Formula  Symmetry  Functional  Magnetic moment [μB/atom]
antiperovskite Co$_3$MgC  Pm-3m  GGA-PBEsol  0.20